ωB97M-V//ωB97X-D3(BJ) run on gaseous CH2CN, name: cyanomethyl radical (remark: not checked against measurements) finished: VIE = 10.21 eV, vertical electron affinity EA_v = 1.52 eV, vertical electron detachment energy of the anion = 1.64 eV
transition-state theory on r2SCAN+rVV10 run on bare W(110), reaction C3H9Si* + H2O → C3H10OSi + H* at a full inhibitor layer of chlorotrimethylsilane (bound by SiMe3Cl → SiC3H9* + Cl*; 2.0 per nm²), 1.48 nm² cell, gas at 10 Pa (remark: this method missed its lab check on layers' densities and losses; with estimated vibrations) finished: Arrhenius-form activation energy for release of the gaseous product from the surface at 250 °C = 1.22 eV, log10 of the pre-exponential of the product desorption step in s⁻¹ at 250 °C = 20.7, base-10 logarithm of the product desorption rate constant in s⁻¹ at 250 °C = 8.9
detailed balance with unit sticking on optB88-vdW//rev-vdW-DF2 run on AlCl adsorbed on Mo(321) (remark: the same calculation in rev-vdW-DF2 missed its lab check on binding energies) finished: common logarithm of the desorption rate coefficient k_des in s⁻¹ at 200 °C = -20.1, common logarithm of the desorption rate coefficient k_des in s⁻¹ at 300 °C = -13.8, common logarithm of the desorption rate coefficient k_des in s⁻¹ at 400 °C = -9.4
ωB97X-D3(BJ) run on gaseous AuMe3(PMe3)⁺, doublet, cation of: trimethyl(trimethylphosphine)gold finished: Hirshfeld charge on Au = 0.47 e, least positive Hirshfeld (stockholder) charge on one coordinated methyl group = -0.09 e, highest Hirshfeld charge on any one methyl ligand = 0.09 e, Hirshfeld charge on the trimethylphosphine ligand = 0.45 e, Hirshfeld atomic spin population of gold = 0.15, minimum Hirshfeld spin population of an individual coordinated methyl group = -0.01
CCSD(T)//PBE0-D3(BJ) run on the gas-phase reaction [ZnMe(OH)]2 → 2 ZnMe(OH) (remark: not checked against measurements) finished: ΔH_298K of dissociation = 152.6 kJ mol⁻¹
CCSD(T)//ωB97X-D3(BJ) run on gas-phase EI fragmentation C₂H₆ + e⁻ → [C₂H₅]⁺ + H + 2e⁻, parent molecule: ethane finished: reaction threshold energy from thermochemistry at 0 K = 12.37 eV
B3LYP-D4/C-PCM with no outer waters run on [Ni(C₆H₅O₇)(H₂O)₃]⁻ anion in water, octahedral, triplet, ligand bound by 1 alcohol OH and 2 carboxyl O, protonated at coordinated alcohol O; ligand, in any protonation state: citrate finished: largest harmonic wavenumber = 3823 1/cm
r2SCAN+rVV10 run on polar orthorhombic (space group No. 29) ZrO₂ co-substituted with Gd (3.12% of cation sites) and Sc (3.12% of cation sites) plus compensating O-site vacancies (1.56% of O sites), stress-free, one quasi-random Zr30GdScO63 cell (remark: not checked against measurements) finished: a lattice parameter = 5.273 angstrom, unit-cell parameter b = 5.073 angstrom, cell length c = 5.107 angstrom
DFT (r2SCAN) run on amorphous InGaZnO4 of low density (4.75 g/cm³), Zn atom (neighbours O at 1.86, 1.89 and 1.90 Å; nearest metal Ga at 2.96 Å), defect-free, quenched sample 2 (remark: not checked against measurements; a learned potential made the glass) finished: initial-state contribution to the Zn 1s binding energy shift from the average over Zn atoms in the defect-free film = 0.74 eV
PBEsol on rescaled r2SCAN geometries run on AlNi (Pm-3m, No. 221), self-supporting film (orientation (110), thickness 1.82 nm), 9 atomic layers, with 8.6 H atoms/nm² adsorbed in an ordered layer on the top face, 300 K, current along [1-10] (remark: not checked against measurements) finished: width-normalized ballistic conductance = 17.3 G₀/nm, area-specific ballistic conductance G_bal/A = 0.735 ×10¹⁵ S/m², ballistic G/A as a fraction of the bulk value = 0.713, conductivity normalised by its bulk value at the same constant τ = 0.572, ballistic conductance relative to the clean film along the same crystal direction = 0.812
rev-vdW-DF2 run on hydroxylated m-HfO₂(-111) with 2.3 terminal and 2.3 bridging OH groups per nm², band of the Hf-O stretch of OH bonded to Hf (mixed with the torsion of OH bonded to Hf; one mode per cell) at the reacting site after the step (O)2HfCl2* + H2O → (O)2HfCl(OH)* + HCl (earlier: HfCl4 binds at O-H and loses Cl as HCl, then the grafted group loses Cl as HCl to another O-H), 1.3 nm² cell (remark: such values missed their lab check in r2SCAN+rVV10; the product may have lower forms) finished: harmonic vibrational frequency = 524 1/cm
ωB97M-V//ωB97X-D3(BJ) run on gas-phase EI fragmentation GeBr₂I + e⁻ → [GeBrI]⁺ + Br + 2e⁻ (remark: not checked against measurements) finished: reaction threshold energy from thermochemistry at 0 K = 10.75 eV
hybrid DFT (HSE06) run on c-BAs, Hᵢ–v_B complex, in its lowest form at each charge (remark: not checked against measurements) finished: (-1/-2) charge transition level above the VBM at -1.5% hydrostatic volume change = 1.115 eV, (-1/-2) charge transition level above the VBM at +1.5% hydrostatic volume change = 1.094 eV, ε(-1/-2) − E_VBM for the lowest-energy orientation under [110] uniaxial stress at +1% strain = 1.065 eV
scalar-relativistic MP2 run on an isolated pair of neutral Sr and I atoms, lowest electronic state found, relative to the separate atoms (remark: not checked against measurements) finished: potential energy of interaction with the atoms 0.4 Å apart = 5502.8 eV, potential energy of interaction with the atoms 0.45 Å apart = 3923.9 eV, potential energy of interaction with the atoms 0.5 Å apart = 2905.8 eV, potential energy of interaction with the atoms 0.6 Å apart = 1696.2 eV, potential energy of interaction with the atoms 0.7 Å apart = 1015.1 eV, potential energy of interaction with the atoms 0.8 Å apart = 616.6 eV
B2GP-PLYP-D3(BJ)//ωB97X-D3(BJ) run on gas-phase reaction e + AlCl(NH₃) → Al(NH₃) + Cl⁺ + 2e (remark: not checked against measurements; a structure keeps a stray imaginary mode) finished: reaction threshold energy from thermochemistry at 0 K = 17.99 eV
r2SCAN + Boltzmann transport with a constant relaxation time run on YPt2Si (Pnma), r2SCAN structure, axes c < b < a (remark: this method missed its lab check on Hall coefficients for a constant mean free path) finished: normal Hall coefficient at 295 K (low field along a, negative for n-type conduction) = -5.59 ×10⁻¹⁰ m³/C, 295 K ordinary Hall coeff. (low field, B along b, − for electrons, + for holes) = -4.21 ×10⁻¹⁰ m³/C, low-field ordinary Hall coefficient RH at 295 K for B ∥ c = -5.14 ×10⁻¹⁰ m³/C, direction-averaged ordinary low-field Hall coefficient RH at 295 K (negative for electrons) = -4.98 ×10⁻¹⁰ m³/C